First-principles data

With DFT (PBE), we obtain for Hg2SeTe (space group P3m1) a volume per atom of 33.9 Å3/atom.